Simulation summary

formula & symmetry & system & functional & largest paramagnetic-state d-shell local moment at long times [μ_B] & max. instantaneous d moment [μ_B] \\
\hline
TiCrIrZn & F-43m & -2% [001] uniaxial strain & PBEsol+DMFT & 3.076 & 3.384 \\
Fe4CoPb2 & R-3m & - & PBEsol+DMFT & 2.248 & 2.560 \\